Formula	Case	Theory	Remark	Result
otherwise hydrogen-terminated Si(001)-2×1 surface	reaction GeH3Cl(g) → GeH3* + Cl* (dissociative adsorption) at the two atoms of one dimer (bare Si and bare Si), 2.36 nm² cell	HSE06-D3(BJ)//r2SCAN+rVV10	its k-points omit Γ, so the gap may be too wide	calculated gap of the thin slab with its surface states (before the step) 1.56 eV; highest occupied level of the slab (before the step, relative to vacuum) -5.34 eV; lowest unoccupied level of the slab (before the step, relative to vacuum) -3.78 eV; calculated gap of the thin slab with its surface states (at the transition state) 2.03 eV; calculated gap of the thin slab with its surface states (with the products adsorbed) 2.40 eV
α-cristobalite SiO2(101) surface with 4.9 single silanols/nm²	etch step (*O)3SiF + H2S(g) → (*O)2SiF(SH) + *OH (H2S breaking the Si-O back bond), 1.63 nm² cell	r2SCAN+rVV10	-	calculated gap of the thin slab with its surface states (before the step) 6.68 eV; calculated gap of the thin slab with its surface states (at the transition state) 5.39 eV; calculated gap of the thin slab with its surface states (with the products adsorbed) 5.88 eV
a-Si3N4 with 4.3 NH2/nm² and 4.3 NH/nm²	etch step (*N)3Si(NH2) + H2O(g) → (*N)2Si(NH2)(OH) + *NH (H2O breaking the Si-N back bond), at the Si that starts bonded to N at 1.73, N at 1.73, N at 1.79 and N at 1.79 Å, whose 1.79 Å bond breaks, 1.16 nm² cell	r2SCAN+rVV10	one patch of a glass that a learned potential made; one site of one small amorphous model; the surface is metastable, as it has a lower form	calculated gap of the thin slab with its surface states (before the step) 3.74 eV; calculated gap of the thin slab with its surface states (at the transition state) 3.82 eV
(2×1) Ge(100) with one hydrogen atom chemisorbed on each atom of the surface dimers	etch step (*Ge)2(*GeH)GeH + HF(g) + H2O(g) → (*Ge)2(*GeH)GeF + H2(g) + H2O(g) (HF replacing H, with H2O as the proton's relay), 1.28 nm² cell	r2SCAN+rVV10	its k-points omit Γ, so the gap may be too wide	calculated gap of the thin slab with its surface states (before the step) 1.38 eV; calculated gap of the thin slab with its surface states (at the transition state) 1.38 eV; calculated gap of the thin slab with its surface states (after the step, with any gaseous product gone) 1.39 eV
fluorinated β-Ga2O3(010), with 2.9 terminal F and 8.7 bridging F per nm²	etch step *GaF2 + HCl(g) → *GaF2-Cl + H (on 1 F) (HCl splitting its H-Cl bond), at a site with one Ga that starts bonded to F at 1.75, F at 1.99, O at 1.87, O at 1.87 and O at 2.05 Å, 1.37 nm² cell	HSE06-D3(BJ)//r2SCAN+rVV10	the surface is metastable, as it has a lower form	calculated gap of the thin slab with its surface states (before the step) 4.51 eV; highest occupied level of the slab (before the step, relative to vacuum) -9.85 eV; lowest unoccupied level of the slab (before the step, relative to vacuum) -5.34 eV
clean (111) face of Y2O3 in the bixbyite structure	etch step HCl(g) → Cl (on 3 Y) + H (on 1 O) (HCl splitting its H-Cl bond, starting over Y and O), 1.94 nm² cell	r2SCAN+rVV10	-	calculated gap of the thin slab with its surface states (before the step) 3.49 eV; calculated gap of the thin slab with its surface states (with the products adsorbed) 3.52 eV
OH-terminated amorphous InGaZnO4 (6.9 OH nm⁻²)	reaction O-H* + SiCl4 → O-SiCl3* + HCl (first ligand exchange), 1.16 nm² cell	HSE06-D3(BJ)//r2SCAN+rVV10	one patch of a glass that a learned potential made	calculated gap of the thin slab with its surface states (before the step) 3.01 eV; highest occupied level of the slab (before the step, relative to vacuum) -6.69 eV; lowest unoccupied level of the slab (before the step, relative to vacuum) -3.68 eV; calculated gap of the thin slab with its surface states (at the transition state) 2.91 eV; calculated gap of the thin slab with its surface states (after the step, with any gaseous product gone) 2.94 eV; highest occupied level of the slab (after the step, with any gaseous product gone, relative to vacuum) -6.88 eV
H-terminated 4H-SiC(000-1)	neutral P atom on C's site, 0.98 nm² cell	HSE06-D3(BJ)//r2SCAN+rVV10	its k-points omit Γ, so the gap may be too wide	calculated gap of the thin slab with its surface states (with P in the top atomic layer) 1.71 eV; highest occupied level of the slab (with P in the top atomic layer, relative to vacuum) -3.38 eV; lowest unoccupied level of the slab (with P in the top atomic layer, relative to vacuum) -1.66 eV; calculated gap of the thin slab with its surface states (with P in the top atomic layer, without that site's H) 3.69 eV; highest occupied level of the slab (with P in the top atomic layer, without that site's H, relative to vacuum) -4.87 eV; lowest unoccupied level of the slab (with P in the top atomic layer, without that site's H, relative to vacuum) -1.18 eV
dimer-reconstructed (100) face of Si0.5Ge0.5 with OH bound to each dimer's silicon atom and H to its germanium partner, alternating sides along the row	etch step (*Ge)(*GeH)(*Si)Si(OH) + H2O(g) → (*Ge)(*GeH)Si(OH)2 + *SiH (H2O breaking the Si-Si back bond), at the Si that starts bonded to O at 1.66, Si at 2.36, Ge at 2.40 and Ge at 2.47 Å, whose 2.36 Å bond breaks, 1.22 nm² cell	HSE06-D3(BJ)//r2SCAN+rVV10	its k-points omit Γ, so the gap may be too wide; one random arrangement of the alloy	calculated gap of the thin slab with its surface states (before the step) 1.89 eV; highest occupied level of the slab (before the step, relative to vacuum) -4.99 eV; lowest unoccupied level of the slab (before the step, relative to vacuum) -3.10 eV; calculated gap of the thin slab with its surface states (at the transition state) 1.71 eV; calculated gap of the thin slab with its surface states (with the products adsorbed) 2.05 eV